Calculated properties

- rhombohedral Mg4YCu2 (R-3m): optB88-vdW density of states N(E) averaged over approximately EF ± 0.4 eV 0.391 states/eV per atom
- orthorhombic CsKAs3 (Fmmm): PET-MAD-S 1.6 (machine-learned potential) atomic volume 36.2 A^3/atom
- tetragonal ScTiO(110) surface (P4/nmm), 8.9 Å thick film: PBEsol+DMFT calculated Eg 0.00 eV
- ThCr2Si2-type NpCo2Si2, Al_{Co}, 25% Al-doped: r2SCAN meta-GGA (remark: not the ground state) density of states N(E) averaged over approximately EF ± 0.4 eV 0.745 states/eV per atom, electron spin polarization in an energy window around EF 34.12 %, total spin magnetic moment of the cell 8.362 μ_B, maximum site-projected spin moment 3.618 μ_B
- ilmenite NiTiO3 (R-3), F substituting for O, 1 in 24: HSE06 hybrid DFT (remark: not the ground state) calculated width of the largest electronic gap close to EF 3.099 eV, calculated E_gap (HOMO-LUMO) 0.492 eV, total spin magnetic moment of the cell 15 μ_B, maximum site-projected spin moment 1.736 μ_B
- tetragonal TaNb2Mo3 (P4/mmm): SevenNet-0 (machine-learned potential) atomic volume 17.0 A^3/atom
- IrZn15 (P-6m2), Cd substituting for Zn (site 1 of 5), 1 in 45: r2SCAN+SOC (remark: doubtful: it includes the strain energy of another functional's geometry) substitution energy 0.45 eV
- monoclinic TaPt3Ni(001) surface (C2/c), 8.9 Å thick film: SevenNet-0 (machine-learned potential) γ_surf 1.42 J/m^2
- orthorhombic Rb2KOCl (Cmcm): r2SCAN+D4 heat of formation -1.57 eV per atom
- Nb4Au (C2/m), (001) surface, 10.8 Å film: GGA-PBEsol density of states N(E) averaged over approximately EF ± 0.2 eV 1.091 states/eV per atom
- trigonal SrIr2P2 (P32), Ru_{Ir} (site 1 of 2), 1 of 18 replaced: mBJ calculated width of the largest electronic gap close to EF 0.339 eV, calculated E_gap (HOMO-LUMO) 0.000 eV
- monoclinic CoRh4PtNi2 (Cm): r2SCAN meta-GGA atomic volume 13.1 A^3/atom
- tetragonal Ti2RhSi2(100) surface (P4/mbm), 6.1 Å thick film: r2SCAN meta-GGA γ_surf 2.37 J/m^2
- tetragonal LiCl(110) surface (P42/mnm), 11.6 Å thick film: HSE06 hybrid DFT calculated direct band gap 5.222 eV; vs experimental value: bulk LiCl (rock-salt, Fm-3m): band gap = 9.5 eV (approximate)
- tetragonal MnAl(101) surface (P4/mmm), 8.5 Å thick film: DFT-LDA E_vac − EF 4.71 eV
- orthorhombic Sr2Pd3InGe4 (C222), Al_{Ge} (site 2 of 3), 1 of 12 replaced: r2SCAN+SOC density of states N(E) averaged over approximately EF ± 0.4 eV 0.402 states/eV per atom